DFT results

InGaZnO<sub>4</sub> in a low-density amorphous state at 5.24 g/cm³, In atom (bonded to 5 O; 3.37 Å from the defect) at an O vacancy (charge +2; the missing O was bonded to 3 In and 1 Zn; nearest metals In at 2.4 Å, In at 2.6 Å, Zn at 2.8 Å, In at 3.2 Å and Zn at 3.3 Å)
functional: LAK on r2SCAN geometries
remark: such values missed their lab check, which had only other elements; a learned potential made the glass; includes a lasting rearrangement of the glass
¹¹⁵In C_Q: 106 MHz